Task: estimate the rev-vdW-DF2 with spin-orbit coupling result for ZrSSe (S-Zr-Se from the top) on SnS₂ in the AbC AbC stacking (stacking written from the bottom layer up, anion sites capitalized, lattice mismatch fully accommodated by strain) (remark: not checked against measurements).
Answer: valence band maximum relative to the vacuum above (at Γ) -5.861 eV, share of the valence band maximum on layer 1 from the bottom 0.00 %, share of the valence band maximum on layer 2 from the bottom 100 %, conduction band minimum relative to the vacuum above (at M) -5.488 eV, share of the conduction band minimum on layer 1 from the bottom 43 % and share of the conduction band minimum on layer 2 from the bottom 57 %